BEEF-vdW gives the (110) surface of Cs4CrTe4 in I-42m (15.9 Å film) a computed VBM–CBM gap of 0.54 eV.
PBEsol+D3(BJ) gives BrI in Cmcm an average electron effective mass of 0.65 m0.
r²SCAN predicts that Ca<sub>Ba</sub> in Ba<sub>2</sub>SrAu in P4/mmm (1 of 16 replaced) has an energy of substitution of 0.14 eV.
HISS predicts that the (11-20) surface of Sn2GeSe3 in P3m1 (6.2 Å film) has an ionization potential of 5.06 eV.
HSE06 predicts that a neutral C interstitial in Sr3LaFe4O12 in Im-3m (40-atom cell, from the pure elements) (remark: doubtful: it includes the strain energy of another functional's geometry) has an E<sub>form</sub> of -0.83 eV.
r²SCAN gives the Ti<sub>2</sub>C (100) surface in Pnma (film 19.8 angstroms in thickness) a work function of 2.57 eV.
r2SCAN+D3(BJ) gives the Al<sub>2</sub>SiSe (110) surface in I-42d (film 8.0 angstroms in thickness) an ionization potential of 5.30 eV.
r²SCAN gives the LuRhSn (10-10) surface in P-62m (film 19.5 angstroms in thickness) an avg. NN distance r<sub>NN</sub> of 2.773 Å, a distance between the top and bottom atomic planes of the slab of 17.86 Å and a minimum atomic pair distance r<sub>min</sub> of 2.682 Å.
HISS predicts that neutral V<sub>Hf</sub> (site 1 of 3) in YHf<sub>5</sub>N<sub>6</sub> in C2/m (36-atom simulation cell) has a density of electronic states g(E) within roughly 0.4 eV on either side of the Fermi level of 0.168 states/eV per atom.
r²SCAN gives the (10-10) surface of Ti2Cu3Al in P63/mmc (4.3 Å film) a surface energy σ of 1.97 J/m².
GGA-PBEsol predicts that V4AgS8 in I-4m2 has an enthalpy of formation of -0.83 eV per atom.
HSEsol predicts that B19 VPt in Pmma has a density of electronic states g(E) within roughly 0.4 eV on either side of the Fermi level of 0.736 states/eV per atom.